DFT results

Formula & Symmetry & Case & Method & Result \\
\hline
BaGe(AsO$_4$)$_2$ & C2/m & - & r²SCAN & G 46 GPa; Young's modulus E 113 GPa \\
Ti$_3$SiO & Cmcm & (130) surface plane & r²SCAN & fluorine adsorption energy calculated with the r²SCAN functional -2.859 eV \\